At the DFT (PBE) level, OsPAs in Pmn21 (at 4 GPa) (remark: doubtful) shows a ⟨ε_∞⟩ of 19.09 and a directionally averaged long-wavelength refractive index of 4.370.